Computed values

| crystal | space group | case | theory | remark | electron-phonon coupling strength λ | conduction-electron mean free path at room temperature [nm] |
|---|---|---|---|---|---|---|
| Cu7Ge | Fm-3m | +0.75% shear strain between [110] and [001] | PBEsol | - | 0.183 | 20.64 |
| BPt | Pnma | on the lattice of NiB | PBEsol | - | 0.489 | 7.621 |
| Ta3Ti | Cmcm | - | PBEsol | doubtful | 1.492 | 1.455 |
| ZnPtSn | F-43m | on the lattice of MgPtSn | r2SCAN | - | 0.531 | 9.777 |